Ti2RhSi2 [P4/mbm], Ge substituting for Si, 1 in 12 by PET-OMat-S (machine-learned potential) → substitution energy 0.62 eV
rock-salt SrO [Fm-3m] by HSE06 → computed band gap 4.77 eV; vs expt.: band gap = 5.8 eV
MnPdTe₄ [P2/m, no. 10] by HSE06 → computed band gap 0.00 eV
Sr2Au2Al [Fdd2] by SevenNet-0 (machine-learned potential) → energy of formation -0.68 eV/atom